First-principles data

- isolated neutral Ba–Ir diatomic system, most stable electronic state found, E = 0 for the dissociated atoms: scalar-relativistic Hartree-Fock (remark: not checked against measurements) interaction energy (0.4 Å apart) 8989.4 eV, interaction energy (0.45 Å apart) 6270.8 eV, interaction energy (0.5 Å apart) 4531.5 eV, interaction energy (0.6 Å apart) 2520.5 eV, interaction energy (0.7 Å apart) 1457.0 eV, interaction energy (0.8 Å apart) 875.1 eV
- NiSi(010) slab with one C atom substituted at the Ni site 1.6 Å below its Ni/Si-terminated surface, C relaxes to an off-site position, axes chosen so that b < a < c: r2SCAN+rVV10 on rescaled rev-vdW-DF2 geometries (remark: the same calculation in rev-vdW-DF2 missed its lab check on pure metals) substitution energy (C taken from gaseous CH4 minus 2 H2, Ni returned to ferromagnetic solid Ni) 3.46 eV, segregation energy (from the like site 5.0 Å deep, negative if this site is favored) -1.26 eV
- Σ7 (321)[-111] symmetric tilt grain boundary in CsCl-type IrAl: r2SCAN (remark: not checked against measurements) grain boundary energy 1.203 J/m², excess volume per area 0.38 Å
- polar orthorhombic (Pca21) Hf0.5Zr0.5O2 with Be on 6.25% of the cation sites and compensating vacancies on 3.12% of the O sites, stress-free, one quasi-random Hf15Zr15Be2O62 cell, uniform polarization reversal through the tetragonal structure: HSE06 on r2SCAN+rVV10 geometries (remark: not checked against measurements; the tetragonal structure is distorted; the reversed state isn't stable) barrier to reach the tetragonal phase 23.8 meV per formula unit
- a-In-Ga-O (cation ratio In:Ga = 3:1), In atom (bonded to 5 O; 3.77 Å from the defect) at an O vacancy holding two H (charge +2; as one H on metal and a hydroxyl; the missing O was bonded to 1 In and 2 Ga; nearest metals In at 1.8 Å, Ga at 1.8 Å, Ga at 2.7 Å, Ga at 2.9 Å and Ga at 3.5 Å): HSE06 on r2SCAN geometries (remark: such values missed their lab check, which had only other elements; a learned potential made the glass) quadrupole coupling C_Q of ¹¹⁵In 256 MHz
- polar orthorhombic (Pca21) HfO2 with In on 12.5% of the cation sites and compensating vacancies on 3.12% of the O sites, stress-free, Hf28In4O62 SQS supercell, one configuration: r2SCAN+rVV10 volume per cation site 33.43 Å³, mean polar displacement of the anions from their fluorite sites 0.246 Å
- non-crystalline Si4O5N2, reaction Si-O + H2O → Si-OH + H-O of one molecule with one Si-O bond, at a typical Si–O–Si linkage of 124°, breaking bond 1.62 Å, target Si bonded to 3 O and 1 N, leaving O to 2 Si: transition-state theory on r2SCAN+rVV10 (remark: not checked against measurements; a learned potential made the glass; rough, as the saddle's unstable mode wasn't resolved; the attacked bond doesn't fully break; a higher saddle may lie on the way; no tunnelling or back reaction) log10 of the prefactor in s⁻¹ (including the zero-point term, 900 °C) 11.8
- gas-phase ion-pair formation e⁻ + SiCl2(NEtMe) → SiCl(NEtMe)⁺ + Cl⁻ + e⁻: CCSD(T)//ωB97X-D3(BJ) (remark: not checked against measurements) thermochemical threshold energy at 0 K 7.56 eV
- ionizing collision of an electron with a free HfCl3 molecule producing HfCl2 + Cl⁺ + 2e: CCSD(T)//ωB97X-D3(BJ) (remark: not checked against measurements; spin-contaminated) thermochemical threshold energy at 0 K 18.00 eV
- bare (-111)-oriented monoclinic HfO2 surface, one impact of a neutral 35 eV Ar atom, incident along the normal, on a line that passes 0.80 Å from O 1.2 Å below the top and 1.59 Å from Hf 1.2 Å below the top, slab at 0 K, at the moment of the greatest force on the projectile: RPBE on r2SCAN geometries (remark: not checked against measurements; one trajectory, not a mean) potential energy (relative to the slab at rest and the projectile far away) 17.55 eV
- asymmetric 54.0° grain boundary (-2 -11 8)/(-4 -1 2) (Σ63) in CsCl-type RuAl: r2SCAN + Landauer transport (remark: this method missed its lab check on pure metals' clean boundaries; a lower structure may exist; a form of nearly equal energy has another resistance) specific resistance 1.60 fΩ m², mean electron reflection probability (incident from the (-2 -11 8) grain) 68.7 %, mean electron reflection probability (incident from the (-4 -1 2) grain) 68.3 %, Landauer conductance per area 0.4273 ×10¹⁵ S/m²
- Al7ScN8 (Cm), Si_N, ordered compound, not a random alloy, Wyckoff site 2a, 4 × Al at d_avg = 1.94 Å: DD-RSH-CAM (remark: this method missed its lab check) lowest stable charge -1 e